First-principles data

At the LDA level, wurtzite AlN co-doped with Ca (16.7% of cation sites) and Ge (16.7% of cation sites) (σ = 0, single SQS configuration, Al32Ca8Ge8N48) shows a longitudinal sound speed along c at open circuit of 9.02 km/s.
At the LDA level, wurtzite AlN co-doped with Mg (8.33% of cation sites) and Hf (8.33% of cation sites) ((0001) film, biaxial strain ε = +3%, one quasi-random cation arrangement in an Al40Mg4Hf4N48 cell) (remark: not checked against measurements) shows a longitudinal sound speed along c at open circuit of 8.28 km/s.
At the PBEsol level, wurtzite BeO containing 4.17 at.% zinc relative to total cations (σ = 0, single SQS configuration, Be46Zn2O48) (remark: not checked against measurements) shows a longitudinal sound speed along c at open circuit of 11.87 km/s.
According to LDA, wurtzite Al0.67Sc0.33N co-doped with Zn (4.17% of cation sites) and Si (4.17% of cation sites) (σ = 0, single SQS configuration, Al28Sc16Si2Zn2N48) has a longitudinal sound speed along c at open circuit of 8.36 km/s.
At the r2SCAN+rVV10 level, wurtzite GaN co-doped with Ca (4.17% of cation sites) and Hf (4.17% of cation sites) (σ = 0, single SQS configuration, Ga44Ca2Hf2N48) (remark: not checked against measurements) shows a longitudinal sound speed along c at open circuit of 7.55 km/s.
At the LDA level, wurtzite GaN containing 8.33 at.% scandium relative to total cations ((0001) film, biaxial strain ε = 0%, one quasi-random cation arrangement in a Ga44Sc4N48 cell) (remark: not checked against measurements) shows a longitudinal sound speed along c at open circuit of 7.81 km/s.
According to r2SCAN, wurtzite GaN containing 16.7 at.% scandium relative to total cations ((0001) film, biaxial strain ε = 0%, one quasi-random cation arrangement in a Ga40Sc8N48 cell) (remark: not checked against measurements) has a longitudinal sound speed along c at open circuit of 7.59 km/s.
According to LDA, wurtzite Ga0.75Sc0.25N with O on 6.25% of the anion sites and compensating vacancies on 2.08% of the cation sites (stress-free, one quasi-random Ga35Sc12N45O3 cell) (remark: not checked against measurements) has a longitudinal sound speed along c at open circuit of 7.09 km/s.